| Crystal | Symmetry | System | Theory | Remark | Result |
|---|---|---|---|---|---|
| In3Ga2P2Sb3 | Cm | neutral antisite Ga on the P sublattice (Ga(P)) (next to 4 In), calculated in a cell of 30 atoms | AM05 | doubtful: the moment doesn't fit the electron count, so bands are partly filled on this k-mesh | total spin magnetic moment of the cell 0.705 Bohr magnetons; max. atomic spin moment ms 0.083 Bohr magnetons |
| Pb8S5Se3 | P-1 | Se-site Bi (Bi(Se)) (site 1 of 2), 1 of 6 replaced | DFT-LDA | doubtful | total spin magnetic moment of the cell 0.165 Bohr magnetons; max. atomic spin moment ms 0.029 Bohr magnetons |
| AgCuAsO4 | I-4 | Ag-site Pt (Pt(Ag)), 1 of 4 replaced | DFT (PBEsol) | doubtful: the moment doesn't fit the electron count, so bands are partly filled on this k-mesh | total spin magnetic moment of the cell 1.452 Bohr magnetons; max. atomic spin moment ms 0.332 Bohr magnetons |
| Na4CoO4 | P-1 | neutral missing Na atom (V(Na)) (site 3 of 4), calculated in a cell of 36 atoms | DFT (PBEsol) | not the ground state | total spin magnetic moment of the cell 19 Bohr magnetons; max. atomic spin moment ms 2.914 Bohr magnetons |
| B-Ta2O5 | C2/c | Ta-site Cd (Cd(Ta)), 1 of 8 replaced | r2SCAN meta-GGA | - | total spin magnetic moment of the cell 3 Bohr magnetons; max. atomic spin moment ms 1.110 Bohr magnetons |
| beta-HgS | F-43m | V substituting for Hg, 1 in 27 | HSE06 hybrid DFT | - | total spin magnetic moment of the cell 3 Bohr magnetons; max. atomic spin moment ms 1.816 Bohr magnetons |
| berndtite (SnS2) | P-3m1 | Sn-site Li (Li(Sn)), 1 of 9 replaced | r²SCAN+rVV10 | doubtful: the moment doesn't fit the electron count, so bands are partly filled on this k-mesh | total spin magnetic moment of the cell 1.592 Bohr magnetons; max. atomic spin moment ms 0.211 Bohr magnetons |
| ZrNCl | - | N-site O (O(N)) in a sheet, 1 of 8 replaced | r²SCAN+rVV10 | doubtful | total spin magnetic moment of the cell 0.333 Bohr magnetons; max. atomic spin moment ms 0.025 Bohr magnetons |
| tetragonal antiperovskite Li2HOCl | - | neutral missing H atom (V(H)), calculated in a cell of 40 atoms | r²SCAN+D4 | - | total spin magnetic moment of the cell 1 Bohr magnetons; max. atomic spin moment ms 0.727 Bohr magnetons |
| AlNbO4 | P2/c | neutral Al vacancy, 48-atom cell | DFT (PBEsol) | - | total spin magnetic moment of the cell 3 Bohr magnetons; max. atomic spin moment ms 0.239 Bohr magnetons |
| Ca6ZrSe8 | Fm-3m | neutral missing Se atom (V(Se)) (5-fold site), calculated in a cell of 30 atoms | r2SCAN meta-GGA | doubtful | total spin magnetic moment of the cell 1.965 Bohr magnetons |
| Pb3O4 | P42/mbc | Cr substituting for Pb (6-fold site), 1 in 12 | DFT-LDA | - | total spin magnetic moment of the cell 2 Bohr magnetons; max. atomic spin moment ms 1.877 Bohr magnetons |